First-principles data

r2SCAN ΔSCF on r2SCAN+rVV10 geometries gives a surface Cu atom (bonded to 9 Cu, and to C of the adsorbate; 0.1 Å above the adsorbate-free surface's top heavy atom; one of 2 alike) beside intact adsorbed CF2 on bare Cu(111) slab (coverage 1.14 per nm²) (remark: its lab check passed, but had no case like this) a Cu 2p3/2 core-level binding energy (CLBE, Fermi-level reference, aligned to one measured peak) of 932.96 eV, a copper 2p3/2 core-electron binding energy shift (ΔCEBE) from the same level in the substrate of 0.16 eV, an initial-state contribution to the substrate-referenced copper 2p3/2 binding-energy shift of 0.41 eV and a final-state component of the Cu 2p3/2 CLS (referenced to the substrate line) of -0.25 eV.